DFT results

r2SCAN gives Sr3Pt8In (space group R3m) a partial DOS of Sr 4d states at EF per eV and Sr atom of 0.14, a partial DOS of Pt 5d states at EF per eV and Pt atom of 0.37, a partial DOS of In 5s states at EF per eV and In atom of 0.022 and a partial DOS of In 5p states at EF per eV and In atom of 0.27.